| compound | symmetry | case | theory | average bond length from Pd to its 10 closest atoms [Å] | average bond length from Co to its 10 closest atoms [Å] |
|---|---|---|---|---|---|
| PdCoSi₂ | No. 11 | 1/1 superlattice | r²SCAN | 2.618 | 2.509 |